First-principles data

GeSeTe (space group Immm) (at 3 GPa) was studied in HSE06+D3(BJ), where its calculated band gap equals 0.00 eV. Within GW (G0W0@r2SCAN), rhombohedral Pb2Mg2S3Se (space group R3m) is found to have a calculated band gap of 1.39 eV. cubic Fe4PtPd (space group F-43m) (uniaxial [001] strain of -1%) was studied in BEEF-vdW, where its calculated band gap equals 0.00 eV. Within r2SCAN+SOC, trigonal MoCr3Al2C2 (space group P3m1) ((10-10)-plane biaxial strain: +1%, cell clamped out of plane) is found to have a calculated band gap of 0.00 eV.